DFT results

monoclinic MgZn$_3$Sn$_2$O$_8$ [C2/m], F$_{O}$ defect (next to 1 Mg, 2 Sn and 1 Zn), substituted fraction x = 1/16 / r2SCAN / energy of substitution: 0.84 eV
CdZnO2 [I-42d], Al substituting for Zn, 1 in 8 / vdW-DF-cx (remark: doubtful: it includes the strain energy of another functional's geometry) / energy of substitution: -3.66 eV
SnPt2Se6, In substituting for Sn in a sheet, 1 in 4 / r2SCAN / energy of substitution: 0.65 eV
Li2MgIr [P-43m], Mn substituting for Mg (next to 4 Ir, 4 Li and 6 Mg), 1 in 8 / PBEsol / energy of substitution: 0.60 eV